Si vacancy with added 2 H near the interface of Si3N4 on Si(001), 3.8 angstroms inside the silicon from interface 1
functional: HSE06
remark: one site in one model; this method missed its lab check
isotropic Si-29 hyperfine coupling constant of the atom with the largest spin density, charge state +1: -273.4 MHz

Si dangling-bond defect with one Si–O and two Si–Si back bonds near the interface of the HfO2/nitrided SiO2 bilayer on (001)-oriented Si, in the silicon, 0.4 Å away from interface 1 with SiO2, top (001) face
functional: HSE06
remark: one site in one model; this method missed its lab check
isotropic Si-29 hyperfine coupling constant of the atom with the largest spin density, charge state 0: -513.4 MHz

oxygen monovacancy in the near-interface region of nitrogen-incorporated SiO2 on the 4H-SiC polar faces, Si-face 4H-SiC(0001) with nitrided SiO2, site bonded to 2 Si in the amorphous SiO2, 2.0 Å from interface 1
functional: HSE06
remark: one site in one model; this method missed its lab check
isotropic Si-29 hyperfine coupling constant of the atom with the largest spin density, charge state +1: -1077.8 MHz

O vacancy near the interface of SiO2 on Si0.5Ge0.5(001) strained to Si, interface 2, depth 2.1 Å into a-SiO2, 2 silicon neighbors
functional: HSE06
remark: one site in one model; the defect moves or rebonds away from this site; this method missed its lab check
isotropic Si-29 hyperfine coupling constant of the atom with the largest spin density, charge state +1: -1193.7 MHz

SiO2 on Si(001), Si dangling bond (backed by three Si, a model of the Pb1 centre) near the interface, 0.7 Å into the Si from interface 2
functional: HSE06
remark: one site in one model; this method missed its lab check
isotropic Si-29 hyperfine coupling constant of the atom with the largest spin density, charge state 0: -285.4 MHz

Si dangling bond (backed by three O) near the interface of nitrided SiO2 on Si0.75Ge0.25(110) strained to Si, in the amorphous SiO2, 6.1 Å away from interface 1
functional: HSE06
remark: one site in one model; this method missed its lab check
isotropic Si-29 hyperfine coupling constant of the atom with the largest spin density, charge state 0: -1088.1 MHz

V_N near the Si3N4/Al0.25Ga0.75N interface on the polar faces of Al0.25Ga0.75N, 4.0 Å deep in a-Si3N4 on N-face Al0.25Ga0.75N (000-1), interface 2, 3 Si neighbours
functional: HSE06
remark: one site in one model; this method missed its lab check
isotropic Si-29 hyperfine coupling constant of the atom with the largest spin density, charge state +2: -866.1 MHz

V_O defect in the interface region of a-SiO2 on a-InGaZnO4, interface 1, depth 5.6 Å into a-SiO2, 2 silicon neighbors
functional: HSE06
remark: one site in one model; this method missed its lab check
isotropic Si-29 hyperfine coupling constant of the atom with the largest spin density, charge state +1: -1233.0 MHz

an O vacancy near the interface of monoclinic HfO2(001) on amorphous SiO2, 2.0 Å into the amorphous SiO2 from interface 1, at a site bonded to 2 Si
functional: HSE06
remark: one site in one model; this method missed its lab check
isotropic Si-29 hyperfine coupling constant of the atom with the largest spin density, charge state +1: -1208.9 MHz

an O vacancy near the interface of Si4O5N2 on Si(001), 2.8 Å into the amorphous Si4O5N2 from interface 1, at a site bonded to 2 Si
functional: HSE06
remark: one site in one model; this method missed its lab check
isotropic Si-29 hyperfine coupling constant of the atom with the largest spin density, charge state +1: -980.7 MHz

near-interface N vacancy in SiO2/Si3N4, interface 1, depth 4.6 Å into a-Si3N4, 3 silicon neighbors
functional: HSE06
remark: one site in one model; this method missed its lab check
isotropic Si-29 hyperfine coupling constant of the atom with the largest spin density, charge state -2: -557.1 MHz